We ran DFT-HSE06 on a neutral vacancy on the N sublattice (site 4 of 4) in monoclinic ordered Y3Sc0.5Al0.5N4 (No. 10) (32-atom cell, from the pure elements) (remark: doubtful: it includes the strain energy of another functional's geometry) and found that its formation energy is 3.69 eV. When Y5InTe4 (I4/m) is calculated with r2SCAN+SOC, the density of states N(E) averaged over approximately EF ± 0.2 eV is 0.395 states/eV per atom.